Calculations on hexagonal TiCr₂AlC₂ (space group P6₃/mmc) with GGA-PBEsol yield a magnetic moment of 0.23 μB per atom.

With LDA, we obtain for CrVZrN3 (space group P3m1) (+1.5% biaxial strain in the (0001) plane) a magnetic moment of 0.29 μB per atom.